Computed values

crystal  system  theory  remark  result
amorphous In-Ga-Zn oxide (In:Ga:Zn = 1:3:6)  Zn atom (neighbours O at 1.97, 1.99, 2.00 and 2.03 Å; nearest metal Zn at 2.82 Å; 2.4 Å from the defect) at an O vacancy (charge +1; the missing O was bonded to 2 Ga and 1 Zn; nearest metals Ga at 1.1 Å, Ga at 2.1 Å, Zn at 2.4 Å, Zn at 3.1 Å and Zn at 3.6 Å)  HSE06 on r²SCAN geometries  a learned potential made the glass; this form is never the stable one in HSE06  net s spin on the atom (in its PAW sphere) -0.001 electrons; net p spin on the atom (in its PAW sphere) -0.001 electrons; net d spin on the atom (in its PAW sphere) 0.001 electrons
amorphous In-Ga-Zn-O (In:Ga:Zn = 1:3:2)  In atom (bonded to 5 O and 1 H; to 5 O without the defect; 2.23 Å from the defect) at an O vacancy holding two H (charge +2; as one H on metal and a hydroxyl; the missing O was bonded to 2 In and 1 Ga; nearest metals Ga at 1.9 Å, In at 2.1 Å, In at 2.2 Å, Ga at 3.2 Å and Ga at 3.2 Å)  r²SCAN  such values missed their lab check, which had only other elements; a learned potential made the glass  quadrupole coupling C_Q of ¹¹⁵In 381 MHz; field-gradient asymmetry η 0.74
Cs–Pb pair (neutral atoms, isolated)  lowest-lying electronic state obtained  scalar-relativistic r²SCAN  -  energy of the next electron configuration found above the lowest (2.4 Å apart) 0.41 eV; energy of the next electron configuration found above the lowest (2.6 Å apart) 0.13 eV; energy of the next electron configuration found above the lowest (2.8 Å apart) 0.58 eV; energy of the next electron configuration found above the lowest (3 Å apart) 0.92 eV
B2 AlRu  substitutional W on the Ru site  r²SCAN  not checked against measurements  relaxation volume 4.5 Å³; slope of the formation energy with tensile biaxial strain in the (001) plane -66 meV/%; slope of the formation energy with tensile strain under uniaxial stress along [100] -23 meV/%
N adatom on Co/Si-terminated CoSi2(110)  -  optB88-vdW//rev-vdW-DF2  the same calculation in rev-vdW-DF2 missed its lab check  formation energy (against NH3(g) and H2(g)) 0.36 eV
pristine iridium (111) substrate  Cl atom (in Cl2In; bonded to In, and to Ir of the surface) of reacted InCl3 (split into Cl2In (on Ir) and Cl (on Ir)), surface coverage 0.98 nm⁻²  r²SCAN ΔSCF on r²SCAN+rVV10 geometries  not checked against measurements; other products may be lower  core-level Cl 2p3/2 binding-energy shift (relative to Cl bonded to In in gaseous InCl3, after adding the adsorbate-free surface's work function) -2.67 eV; initial-state part of the Cl 2p3/2 shift (relative to Cl bonded to In in gaseous InCl3, after adding the adsorbate-free surface's work function) 0.21 eV; final-state (screening) part of the Cl 2p3/2 shift (relative to Cl bonded to In in gaseous InCl3, after adding the adsorbate-free surface's work function) -2.88 eV
CH3C(C)CHC(CH)CH3* → CH3C(C)CHC(C)CH3* + H* on Ru(0001)  -  harmonic transition-state theory on r²SCAN+rVV10//rev-vdW-DF2  the same calculation in rev-vdW-DF2 missed its lab check on barriers  log10 of the forward rate constant in s⁻¹ (200 °C) 12.4; log10 of the forward rate constant in s⁻¹ (300 °C) 12.6; log10 of the forward rate constant in s⁻¹ (400 °C) 12.7; log10 of the backward rate constant in s⁻¹ (300 °C, per site at unit coverages) 7.8
amorphous SiO2 with 4.1 OH per 100 Å² of surface  MoF6 adsorbed on a full inhibitor layer of ethanol (bound by EtOH + OH* → C2H5O* + H2O; 3.4 per nm²), less one molecule per cell,, 1.45 nm² supercell, gas pressure 10 Pa  transition-state theory on rev-vdW-DF2//r²SCAN+rVV10  not checked against measurements; one patch of a glass that a learned potential made; the slab has a lower form; with estimated vibrations  log10 of the equilibrium fractional coverage by the intact molecule, ignoring reactions (400 °C) -10.3